r²SCAN gives 8-manganese tetraphosphide a mean Bader effective charge QB of Mn of 0.56 e and a mean Bader effective charge QB of P of -0.14 e.

r2SCAN+rVV10 predicts that CeSbTe (P4/nmm) has a Vzz at the Sb nucleus of -42.9 ×10²¹ V/m², an asymmetry parameter of the electric field gradient at Sb of 0.00, a Sb quadrupolar coupling magnitude of 563 MHz, a maximum antimony nuclear quadrupole resonance (NQR) frequency of 169 MHz, a Vzz at the Te nucleus of -3.31 ×10²¹ V/m² and an asymmetry parameter of the electric field gradient at Te of 0.02.

r2SCAN+rVV10 gives rhombohedral Rb3Y3PaSe8 (R-3m) a V/N of 32.2 Å3/atom.

r2SCAN+rVV10 predicts that tetragonal RbNaTl2Cl8 (I-4) has an n-type DOS effective mass of 0.62 m₀, a conduction band effective density of states Nc at 300 K of 1.2e+19 cm⁻³, a spacing of the two lowest CBs of 0.80 eV, a hole effective mass of 6.5 m₀, a valence band DOS mass of 12 m₀ and an effective density of states in the valence band at 300 K of 1.1e+21 cm⁻³.

r²SCAN predicts that monoclinic Pd8Al2Bi (Cm) has a palladium 4d density of states at the Fermi energy per eV per palladium atom of 0.29, an aluminum 3p density of states at the Fermi energy per eV per aluminum atom of 0.41, a bismuth 6s density of states at the Fermi energy per eV per bismuth atom of 0.11 and a bismuth 6p density of states at the Fermi energy per eV per bismuth atom of 0.48.

r²SCAN gives monoclinic Y2PtSi (P2_1/m) an optical dielectric constant (real part, 633 nm) of -1.3 and an imaginary part of the relative permittivity at 633 nm of 19.

r²SCAN gives orthorhombic La2Cu5Si3 (Ibam) a worst-axis resistivity scaling figure of merit ρ0 × λ of 19.5 ×10⁻¹⁶ Ω m².

r²SCAN gives cubic Yb2O3 (ytterbia) (Ia-3) an Yb 5d electron count per atom (filled states) of 1.2, a barycentre of the filled part of the Yb 5d band referenced to the valence band edge Ev of -3.09 eV, an Yb 4f electron count per atom (filled states) of 13.1, a barycentre of the filled part of the Yb 4f band referenced to the valence band edge Ev of -1.40 eV, an O 2p electron count per atom (filled states) of 4.9 and a barycentre of the filled part of the O 2p band referenced to the valence band edge Ev of -2.54 eV.